First-principles data

MgIn2Se4 (0001) in R-3m, no. 166
functional: r2SCAN+rVV10
IP: 5.58 eV

m-LaNbO4
functional: Boltzmann equation in r2SCAN
r2SCAN BTE coherent share of κ_lat at 300 K: 16.14 %
maximum-to-minimum directional phonon thermal conductivity ratio at 300 K from the r²SCAN functional: 1.4
smallest principal value of the lattice thermal conductivity tensor at 300 K calculated with the r²SCAN functional: 2.23 W m-1 K-1
mean relative phonon linewidth at 300 K (r2SCAN): 3.3 %
orientation-averaged phonon thermal conductivity at 300 K from r²SCAN Boltzmann transport calculations: 2.74 W m-1 K-1